r2SCAN+rVV10 run on In31NbTe16Se32 (Cm) finished: formation energy from the elements = -0.56 eV/atom
r2SCAN run on Fe7Ni3 (P4/mmm, No. 123) finished: formation energy from the elements = -0.04 eV/atom
r2SCAN run on Ti3NbAl2C2 (R-3m), no spin finished: formation energy from the elements = -0.69 eV/atom
r2SCAN+rVV10 run on β-NiZn (Pm-3m, No. 221) finished: formation energy from the elements = -0.25 eV/atom
PBEsol run on Zr5Al3N (P63/mcm, No. 193) finished: formation energy from the elements = -0.77 eV/atom
r2SCAN run on CuGa2Te4 (I-42m, No. 121) finished: formation energy from the elements = -0.30 eV/atom
r2SCAN+rVV10 run on Rh3Cu2Sb (P-3m1, No. 164) finished: formation energy from the elements = -0.22 eV/atom
HSE06+D3 run on Sb2Te3 (Pnma) finished: formation energy from the elements = -0.09 eV/atom [experiment: Sb2Te3 (rhombohedral, R-3m): formation enthalpy -56.5 kJ/mol, or -0.117 eV/atom (298 K)]
HSE06 run on Sr2ScGaO5 (Ima2, No. 46) finished: formation energy from the elements = -2.91 eV/atom
r2SCAN run on Ta48S24Cl (P-1, No. 2), treated as non-magnetic finished: formation energy from the elements = -0.64 eV/atom
r2SCAN+rVV10 run on PZT 80/20 (Pb5Zr4TiO15) (Cm, No. 8) finished: formation energy from the elements = -2.72 eV/atom
r2SCAN run on Al2GeTe (P-4m2, No. 115) finished: formation energy from the elements = -0.26 eV/atom
r2SCAN run on Fe4Ni15Sn (P4/m, No. 83) finished: formation energy from the elements = -0.12 eV/atom
r2SCAN+rVV10 run on TlMo3Te3 (P63/m, No. 176) finished: formation energy from the elements = -0.34 eV/atom
r2SCAN+rVV10 run on V2P3O10 (P21/m, No. 11) finished: formation energy from the elements = -2.48 eV/atom
r2SCAN+rVV10 run on SmIrIn2 (Cmcm, No. 63) finished: formation energy from the elements = -0.67 eV/atom
HSE06 run on barium cyanamide (BaCN2) (I4/mcm, No. 140) finished: formation energy from the elements = -0.80 eV/atom [experiment: BaCN2 (phase not stated): formation enthalpy -266.9 kJ/mol]
r2SCAN run on V12PtGe3 (Pmmm, No. 47) finished: formation energy from the elements = -0.41 eV/atom
r2SCAN+U run on NiMnV4O12 (P-1, No. 2) finished: formation energy from the elements = -2.21 eV/atom
r2SCAN+rVV10 run on Sm2Ga3Ge (Pmm2) finished: formation energy from the elements = -0.84 eV/atom
r2SCAN+rVV10 run on TaW8 (I4/mmm, No. 139) finished: formation energy from the elements = -0.05 eV/atom
r2SCAN+U run on K2Ni3F8 (C2/m, No. 12) finished: formation energy from the elements = -2.53 eV/atom
r2SCAN run on La2Ni4GaSi3 (P4mm, No. 99), treated as non-magnetic finished: formation energy from the elements = -0.72 eV/atom
r2SCAN run on Ta2VOs (Fm-3m, No. 225) finished: formation energy from the elements = -0.39 eV/atom
r2SCAN run on Sr2Pd7ZnP3 (I-4m2, No. 119) finished: formation energy from the elements = -0.81 eV/atom
HSE06 run on Sr4Zr3TiO12 (P21, No. 4) finished: formation energy from the elements = -3.37 eV/atom
r2SCAN+rVV10 run on Bi2W3O10(TeO3)2 (C2/c, No. 15) finished: formation energy from the elements = -1.86 eV/atom
HSE06 run on LTT La2NiO4 finished: formation energy from the elements = -2.92 eV/atom
r2SCAN run on Na3OBr (Pm-3m) finished: formation energy from the elements = -1.56 eV/atom
r2SCAN run on chalcopyrite silver aluminum sulfide (I-42d, No. 122) finished: formation energy from the elements = -0.92 eV/atom
r2SCAN+rVV10 run on BaHg2Bi (Fm-3m) finished: formation energy from the elements = -0.58 eV/atom
r2SCAN+rVV10 run on Sr2Mn2O5 (Pbam) finished: formation energy from the elements = -2.70 eV/atom